Q: What does r2SCAN meta-GGA give for interstitial hydrogen in amorphous indium silicon oxide (In:Si = 14:1) (-1 charge state, H–In bond lengths 1.91 Å and 1.96 Å, shortest H···O distance 2.57 Å) (remark: a learned potential made the glass; this method's wavenumbers just missed their lab check)?
A: The highest harmonic vibrational frequency of H is 1446 cm⁻¹ and the QTAIM charge of H is -0.45 e.